1. hydroxylated m-HfO₂(1̄11) slab with 2.3 singly coordinated and 2.3 bridge-bonded OH groups per nm² of surface, surface O atom (bonded to Hf, and to Si of the adsorbate; 0.1 Å above the adsorbate-free surface's top heavy atom) beside reacted Si(nPr)Cl3 (split into C3H7Cl2Si (on Hf and O) and Cl (on Hf)), coverage 0.76 per nm²: PBEsol ΔSCF on r2SCAN+rVV10 geometries (remark: its lab check passed, but had no case like this; other products may be lower) EB(O 1s) (adsorbate-free surface E_vac = 0, calibrated to one experimental line) 535.97 eV, O 1s chemical shift referenced to the substrate's own O 1s line 0.62 eV
2. low-cristobalite SiO₂ (101) facet terminated by single silanols at 4.9/nm², surface O atom (bonded to Si, and to Sn of the adsorbate; 0.4 Å below the adsorbate-free surface's top heavy atom) beside the adsorbed product of the step O-Sn(NMe2)3* + H2O → O-Sn(NMe2)2(OH)* + HNMe2 (earlier: Sn(NMe2)4 binds at O-H and loses NMe2 as HNMe2), coverage 0.61 per nm²: HSE06 ΔSCF on r2SCAN+rVV10 geometries (remark: its lab check passed, but had no case like this; the product may have lower forms) EB(O 1s) (adsorbate-free surface E_vac = 0, calibrated to one experimental line) 536.92 eV, O 1s chemical shift referenced to the substrate's own O 1s line -1.03 eV
3. amorphous Al₂O₃ with 7.2 OH groups/nm², surface O atom (bonded to H and 2 Al; donating an H bond to O; 2.5 Å below the adsorbate-free surface's top heavy atom) beside intact adsorbed Al(NMe2)3, coverage 0.90 per nm²: r2SCAN ΔSCF on r2SCAN+rVV10 geometries (remark: its lab check passed, but had no case like this; one small patch, and a learned potential made the glass; the surface is metastable, as it has a lower form; at best metastable, as a reacted form is lower; a bond of the surface opens) EB(O 1s) (adsorbate-free surface E_vac = 0, calibrated to one experimental line) 538.03 eV, O 1s chemical shift referenced to the substrate's own O 1s line 2.00 eV, O 1s BE shift from the substrate line (initial-state part only) 1.50 eV, core-hole screening contribution to the O 1s BE shift relative to the substrate signal 0.50 eV